GGA-PBE predicts that ScBiAl2O6 [R3] (+1.6% uniaxial deformation along [1-100], cell otherwise fixed) has a strain energy E_s of 2.445 meV per atom and a σ_uniaxial (tensile > 0) of 4.968 GPa.
GGA-PBEsol gives KLaTi2O6 [Amm2] (uniaxially strained by +2% along [100]) a strain energy E_s of 3.694 meV per atom and a σ_uniaxial (tensile > 0) of 5.057 GPa.
GGA-PBEsol gives NbMnCoAl [F-43m] ((001) biaxial strain, ε_∥ = -1.5%, ε_⊥ = 0) a strain energy E_s of 9.810 meV per atom and an average in-plane normal stress (+ tensile, − compressive) of -8.280 GPa.
SevenNet-l3i5 (machine-learned potential) gives CoAu2CuSn4 [P2/m] (-0.75% uniaxial strain along [001]) a strain energy E_s of 0.181 meV per atom and a σ_uniaxial (tensile > 0) of -0.381 GPa.
SevenNet-0 (machine-learned potential) predicts that ordered Mg0.25Zn0.75S0.5Se0.5 [P3m1] (uniaxially strained by +2% along [1-100]) has a strain energy E_s of 1.793 meV per atom and a σ_uniaxial (tensile > 0) of 1.272 GPa.
GGA-PBEsol gives wurtzite GaN [P63mc] (+2.4% biaxial strain in the (11-20) plane, other dimensions held) a strain energy E_s of 15.88 meV per atom.
GFN1-xTB (tight binding) predicts that SnPb3Se4 [Cmmm] (biaxial ε_∥ = -1.5%, (001) plane) has a strain energy E_s of 6.373 meV per atom and an average in-plane normal stress (+ tensile, − compressive) of -2.801 GPa.
MACE-MPA-0 (machine-learned potential) predicts that cadmium metagermanate [R-3c] (biaxial ε_∥ = -2%, (0001) plane) has a strain energy E_s of 11.88 meV per atom and an average in-plane normal stress (+ tensile, − compressive) of -9.198 GPa.
MACE-MPA-0 (machine-learned potential) predicts that Fe2Co4InSb [R-3m] (+2.25% shear strain between [11-20] and [1-100]) has a strain energy E_s of 1.729 meV per atom and a shear stress τ of 1.856 GPa.
GGA-PBEsol predicts that a 2D sheet of WSeTe (biaxial in-plane strain ε = -0.5%) has a strain energy E_s of 0.808 meV per atom and a mean in-plane stress (σ_xx + σ_yy)/2 (negative in compression) of -0.669 N/m.
MACE-MPA-0 (machine-learned potential) gives ordered Ge2.5Si1.5C [R3m] (biaxial ε_∥ = -3%, (0001) plane) a strain energy E_s of 15.12 meV per atom and an average in-plane normal stress (+ tensile, − compressive) of -4.335 GPa.
MACE-MPA-0 (machine-learned potential) predicts that NbCrSe2 [P-6m2] (-1% biaxial strain in the (10-10) plane) (remark: not the ground state) has a strain energy E_s of 2.949 meV per atom and an average in-plane normal stress (+ tensile, − compressive) of -2.138 GPa.
non-SCC DFTB (tight binding) predicts that 19H-carborundum (biaxial ε_∥ = +3%, (0001) plane) has a strain energy E_s of 25.74 meV per atom and an average in-plane normal stress (+ tensile, − compressive) of 11.16 GPa.
Stillinger-Weber (force field) gives Cd4SSeTe2 [R3m] (+4.5% biaxial strain in the (0001) plane, other dimensions held) a strain energy E_s of 41.30 meV per atom and an average in-plane normal stress (+ tensile, − compressive) of 4.563 GPa.
Stillinger-Weber (force field) predicts that ordered Cd0.25Zn0.75S [P3m1] (+2.25% [0001]/[11-20] shear strain) has a strain energy E_s of 0.869 meV per atom and a shear stress τ of 0.584 GPa.
DFT-LDA gives TiSi7C8 [P3m1] (biaxial ε_∥ = -4.5%, (0001) plane) a strain energy E_s of 83.77 meV per atom and an average in-plane normal stress (+ tensile, − compressive) of -30.51 GPa.
MACE-MPA-0+D3(BJ) (machine-learned potential) gives pyrochlore calcium pyroniobate (biaxial ε_∥ = +0.5%, (110) plane) a strain energy E_s of 0.599 meV per atom and an average in-plane normal stress (+ tensile, − compressive) of 1.438 GPa.
CHGNet 0.3.0 (machine-learned potential) gives FeZnSSe [Cm] ((001) biaxial strain, ε_∥ = +2.4%, ε_⊥ = 0) a strain energy E_s of 6.250 meV per atom and an average in-plane normal stress (+ tensile, − compressive) of 2.006 GPa.
PBE+D3(BJ) predicts that tsumoite (bismuth monotelluride) (biaxial ε_∥ = -1.6%, (0001) plane) has a strain energy E_s of 3.360 meV per atom and an average in-plane normal stress (+ tensile, − compressive) of -1.031 GPa.
r²SCAN gives cubic antiperovskite Ba3NAs (uniaxially strained by +0.5% along [111]) a strain energy E_s of 0.126 meV per atom and a σ_uniaxial (tensile > 0) of 0.312 GPa.
PET-OMAD-S (machine-learned potential) predicts that TiMo3CN3 [P3m1] (biaxial ε_∥ = -0.8%, (0001) plane) has a strain energy E_s of 2.407 meV per atom and an average in-plane normal stress (+ tensile, − compressive) of -4.971 GPa.
GGA-PBEsol gives InAuS3 [Cc] (biaxial ε_∥ = -0.75%, (001) plane) a strain energy E_s of 0.663 meV per atom and an average in-plane normal stress (+ tensile, − compressive) of -0.391 GPa.
PBE+D3 predicts that SnSSe [P2/m] (uniaxially strained by +1% along [001]) has a strain energy E_s of 0.747 meV per atom and a σ_uniaxial (tensile > 0) of 0.968 GPa.
PET-OMat-S (machine-learned potential) gives bct elemental tin [I4/mmm] (biaxial ε_∥ = +2.4%, (110) plane) a strain energy E_s of 2.572 meV per atom and an average in-plane normal stress (+ tensile, − compressive) of 0.238 GPa.
r2SCAN+rVV10 predicts that Hf3ZrSe5Te3 [Pm] (-3% biaxial strain in the (001) plane) has a strain energy E_s of 17.59 meV per atom and an average in-plane normal stress (+ tensile, − compressive) of -3.757 GPa.
r²SCAN predicts that B1 aluminium nitride (biaxial ε_∥ = -0.8%, (111) plane) has a strain energy E_s of 2.733 meV per atom and an average in-plane normal stress (+ tensile, − compressive) of -6.424 GPa.
PET-OMat-S (machine-learned potential) gives RbGaO2 [Fd-3m] (biaxial ε_∥ = +2%, (001) plane) a strain energy E_s of 2.316 meV per atom and an average in-plane normal stress (+ tensile, − compressive) of 0.984 GPa.
PET-OMAD-S (machine-learned potential) predicts that ordered PtGe0.125Si0.875 [Cm] ((010) biaxial strain, ε_∥ = +1%, ε_⊥ = 0) has a strain energy E_s of 3.596 meV per atom and an average in-plane normal stress (+ tensile, − compressive) of 3.747 GPa.
PET-MAD-S 1.6 (machine-learned potential) predicts that ordered W0.5Mo0.5O3 [P2_1] ((001) biaxial strain, ε_∥ = -3%, ε_⊥ = 0) has a strain energy E_s of 14.38 meV per atom and an average in-plane normal stress (+ tensile, − compressive) of -6.287 GPa.
GGA-PBE predicts that chalcopyrite NaPN2 [I-42d] (-1.6% biaxial strain in the (001) plane) has a strain energy E_s of 3.599 meV per atom and an average in-plane normal stress (+ tensile, − compressive) of -3.347 GPa.
PET-OMat-S (machine-learned potential) gives elemental sulfur [Pm-3m] (uniaxially strained by +0.5% along [111]) a strain energy E_s of 0.070 meV per atom and a σ_uniaxial (tensile > 0) of 0.261 GPa.
rigid-ion Morse (force field) predicts that spinel nickel orthogermanate (biaxial ε_∥ = -0.8%, (001) plane) has a strain energy E_s of 1.163 meV per atom and an average in-plane normal stress (+ tensile, − compressive) of -2.329 GPa.